compound; symmetry; method; result
SbScTe3; R3m, #160; DFT-r2SCAN; "density ρ 5.67 g cm⁻³; energy above the convex hull of competing phases 16 meV atom⁻¹; E_coh 3.45 eV per atom"
I2Pt; Im-3m, #229; DFT-r2SCAN; average volume per atom 37.9 A^3/atom